Simulation summary

When an O atom (neighbours Ga at 1.81 Å (which has 4 O), Ga at 1.88 Å (5 O), Zn at 1.97 Å (5 O)) in amorphous InGaZnO4 (cooled at 270 K/ps) (defect-free, quenched sample 4, 1 eV broadening, energy scale calibrated to ZnO's measured peak) is calculated with LAK with a full core hole on r²SCAN geometries (remark: not checked against measurements; a learned potential made the glass), the O K-edge XAS peak cross-section (1st of 3 peaks) is 1.33 Mb, the O K-edge absorption cross section at the 2nd of 3 peaks is 1.26 Mb and the peak absorption cross section σ_peak at the oxygen K edge (3rd peak out of 3) is 0.51 Mb.